crystal & symmetry & case & theory & result \\
\hline
alpha-Si3N4 & P31c & P on N's site, on the 6c site with 3 Si neighbours at a mean 1.73 Å & DD-RSH-CAM & shortest P–Si separation, defect charge +1 2.11 Å; P dopant offset from the lattice site at q = +1 0.50 Å; shortest P–Si separation, defect charge 0 2.09 Å; P dopant offset from the lattice site at q = 0 0.65 Å; shortest P–Si separation, defect charge -2 2.09 Å; P dopant offset from the lattice site at q = -2 0.50 Å \\
hexagonal moly disilicide & - & interstitial phosphorus (Pᵢ) & DD-RSH-CAM & shortest P–Si separation, defect charge -1 2.11 Å \\